Simulation summary

compound & symmetry & case & theory & remark & result \\
\hline
monoclinic ZrO2 & P21/c & Ga on Zr's site next to interstitial F, charge -1, spin 1/2, about C1 symmetry, nucleus: O with 1 O at 2.07 Å and 3 Zr at 2.09 to 2.17 Å, 2.07 Å from the atom with the most spin & DFT-HSE06 & this charge is never the stable one & ¹⁷O Fermi contact term -53.9 MHz; ¹⁷O anisotropic hfi parameter (A∥ − a)/2 -59.1 MHz; C$_Q$(¹⁷O) -3.85 MHz; EFG asymmetry (V$_{xx}$ − V$_{yy}$)/V$_{zz}$ 0.32; site spin magnetisation (Voronoi-cell integration) 0.350 electrons; s-projected spin magnetization within the atom's PAW sphere 0.009 electrons \\
trigonal LiNbO$_3$ & - & K in an interstitial position (K$_{\mathrm{i}}$) & DFT-HSE06 & a lower state may be missing; the host's gap is unsure; the guest may have taken a host atom's site; this method missed its lab check & (+1/0) defect level above the top of the valence band 4.37 eV; (+1/0) defect level below the bottom of the conduction band 0.76 eV \\
pristine Ir(111) slab & - & gain peak (mostly the symmetric C-H stretch of CH3 bonded to C) in the infrared difference spectrum (after less before, reacting groups only, field normal to the surface, 20 cm-1 line width) of the step ZnEt* → Zn* + Et* (earlier: ZnEt2 dissociates at its bond to Et), 1.0 nm² surface cell & r2SCAN+rVV10 & such values missed their lab check in r2SCAN+rVV10; noisy force constants; the product may have lower forms & wave number (harmonic) 2951 cm⁻¹ \\
4H-SiC & - & B-Sc pair (BSi–ScSi), 4H polytype, charge 0, on the Si site with 4 C at 1.88 to 1.89 Å, atom: B with 4 C at 1.61 to 1.84 Å, part of the defect & DFT-r2SCAN & - & ground-state Bader charge of B 1.76 e \\